Computed values

a bilayer of HfSSe (Se-Hf-S from the bottom) on HfSe2 in AbC BaC stacking, sites lettered from the bottom, anions in capitals, strained to a common lattice by HSE06 on r²SCAN+rVV10 geometries (remark: not checked against measurements) => Ev(Γ) vs. top-surface vacuum level -5.992 eV, proportion of the valence-band-edge state localised in layer 1 from the bottom 99 %, proportion of the valence-band-edge state localised in layer 2 from the bottom 1 %, CBM energy at the M point referenced to the top-surface vacuum level -4.840 eV, contribution of layer 1 from the bottom to the conduction band minimum 93 %, contribution of layer 2 from the bottom to the conduction band minimum 7 %
AbA BcB-stacked Janus bilayer MoSSe (S-Mo-Se/Se-Mo-S), +2% in-plane biaxial strain, sites labeled bottom to top, uppercase for anions and lowercase for cations by r²SCAN+rVV10 (remark: not checked against measurements) => Ev(Γ) vs. top-surface vacuum level -5.933 eV, proportion of the valence-band-edge state localised in layer 1 from the bottom 44 %, proportion of the valence-band-edge state localised in layer 2 from the bottom 56 %, CBM at K vs. vacuum (top surface) -4.914 eV, contribution of layer 1 from the bottom to the conduction band minimum 100 %, contribution of layer 2 from the bottom to the conduction band minimum 0.00 %
NbOI2-structured monolayer HfOCl2, structure relaxed starting from a polar configuration by r²SCAN+rVV10 (remark: not checked against measurements; it has no polar well; another form is lower than the polar one) => Ev(Γ) vs. top-surface vacuum level -7.373 eV, Γ-point CB edge position vs. top vacuum level -4.376 eV
a parallel bilayer of GaS in AbbA BccB stacking, under a vertical pressure of 4 GPa, sites lettered from the bottom, anions in capitals by HSE06 on r²SCAN+rVV10 geometries (remark: not checked against measurements) => valence-band maximum (VBM) energy referenced to the upper vacuum level, at a fraction 0.13 of the path from Γ to K -6.233 eV, proportion of the valence-band-edge state localised in layer 1 from the bottom 49 %, proportion of the valence-band-edge state localised in layer 2 from the bottom 51 %, CBM energy at the M point referenced to the top-surface vacuum level -3.680 eV, contribution of layer 1 from the bottom to the conduction band minimum 46 %, contribution of layer 2 from the bottom to the conduction band minimum 54 %
bilayer of CdI2-type ZnCl2 on HfS2 in parallel AbC BcA stacking (sites lettered from the bottom), sites labeled bottom to top, uppercase for anions and lowercase for cations, strained to the same lattice parameter by rev-vdW-DF2 (remark: not checked against measurements) => Ev vs. top-surface vacuum level -6.407 eV, conduction band minimum relative to the top vacuum level -5.323 eV
bilayer of MoSiGeN4 (N-Si-N-Mo-N-Ge-N from the bottom) in AbBcBbA CaAbAaC stacking, anion positions in capital letters, lowest atomic plane first by rev-vdW-DF2 with spin-orbit coupling (remark: not checked against measurements) => Ev(Γ) vs. top-surface vacuum level -5.948 eV, proportion of the valence-band-edge state localised in layer 1 from the bottom 2 %, proportion of the valence-band-edge state localised in layer 2 from the bottom 98 %, CBM at K vs. vacuum (top surface) -5.266 eV, contribution of layer 1 from the bottom to the conduction band minimum 100 %, contribution of layer 2 from the bottom to the conduction band minimum 0.00 %
bilayer MgBr2 (antiparallel, AbC AcB stacking), anion positions in capital letters, lowest atomic plane first by r²SCAN+rVV10 (remark: not checked against measurements) => Ev(Γ) vs. top-surface vacuum level -7.724 eV, proportion of the valence-band-edge state localised in layer 1 from the bottom 45 %, proportion of the valence-band-edge state localised in layer 2 from the bottom 55 %
a bilayer of GaSe-type Ga2SSe (S-Ga-Ga-Se from the bottom) on ZrS2 in AbC BaaB stacking, sites lettered from the bottom, anions in capitals, strained to a common lattice by rev-vdW-DF2 with spin-orbit coupling (remark: not checked against measurements) => valence-band maximum (VBM) energy referenced to the upper vacuum level, at a fraction 0.14 of the path from Γ to K -5.967 eV, proportion of the valence-band-edge state localised in layer 1 from the bottom 13 %, proportion of the valence-band-edge state localised in layer 2 from the bottom 87 %, CBM energy at the M point referenced to the top-surface vacuum level -5.242 eV, contribution of layer 1 from the bottom to the conduction band minimum 99 %, contribution of layer 2 from the bottom to the conduction band minimum 1 %